DFT results

- gas-phase ion-pair formation e⁻ + HfCp2Br2 → HfCpBr2⁺ + Cp⁻ + e⁻: PBE0-D3(BJ)//ωB97X-D3(BJ) (remark: not checked against measurements) thermochemical threshold at 0 K 8.84 eV
- dissociative electron attachment to gas-phase CF$_{2}$Cl$_{2}$ yielding Cl⁻ and CF$_{2}$Cl: PBE0-D3(BJ)//ωB97X-D3(BJ) (remark: not checked against measurements) thermochemical threshold at 0 K -0.16 eV
- gas-phase dissociative ionization e⁻ + Nb(O)Me3 → NbMe3⁺ + O + 2 e⁻: B2GP-PLYP-D3(BJ)//ωB97X-D3(BJ) (remark: not checked against measurements) thermochemical threshold at 0 K 14.62 eV
- gas-phase ion-pair formation e⁻ + AlMe(NEt2) → AlMe⁺ + NEt2⁻ + e⁻: r2SCAN-D4//ωB97X-D3(BJ) (remark: not checked against measurements) thermochemical threshold at 0 K 9.39 eV